Computed values

According to r2SCAN ΔSCF on r2SCAN+rVV10 geometries, a Cl atom (bonded to Hf of the surface) of reacted GeCl4 (split into Cl3Ge (on O) and Cl (on Hf)) on amorphous HfO₂ surface at a coverage of 6.7 OH per nm² (θ = 0.84 nm⁻²) (remark: not checked against measurements; one small patch, and a learned potential made the glass; other products may be lower) has a Cl 2p3/2 binding energy shift relative to Cl bonded to Ge in gas-phase GeCl₄ of -3.76 eV, a ΔBE_initial(Cl 2p3/2) vs. Cl bonded to Ge in GeCl₄(g) of -2.66 eV and an electronic relaxation part of the chlorine 2p3/2 XPS shift, referenced to Cl attached to Ge in GeCl₄ vapour of -1.10 eV.